formula	space group	functional	result
CuGeO$_{3}$	Pnma	r2SCAN+U	E$_{form}$ -1.35 eV/atom
Co$_{3}$P$_{4}$	C2/m	r2SCAN+rVV10	volume 12.0 A^3/atom
BiCuC$_{2}$O$_{6}$	Pna2$_{1}$	r2SCAN+rVV10	magnetic moment 0.00 μ_B/atom
C$_{19}$N	P$\bar{1}$	r2SCAN+rVV10	magnetic moment 0.00 μ_B/atom
RhGa$_{2}$CuS$_{5}$	Cmc2$_{1}$	r2SCAN+rVV10	volumetric mass density 4.58 g cm⁻³; energy above the convex hull of competing phases 15 meV/atom; E$_{coh}$ 4.20 eV/atom
ZnKSb	P6$_{3}$/mmc	r2SCAN+rVV10	rigidity modulus 22 GPa; modulus of elasticity 54 GPa
OsBaO$_{3}$	P6$_{3}$/mmc	DFT-r2SCAN	volume 13.7 A^3/atom
Al$_{2}$Co$_{3}$B$_{2}$	Cmmm	DFT-r2SCAN	largest site-resolved magnetic moment 0.84 μB; μ_0M_s 0.39 T; absolute DOS spin polarization at E$_{F}$ 5 %; energy change from FM to the most stable non-FM ordering 22 meV per magnetic atom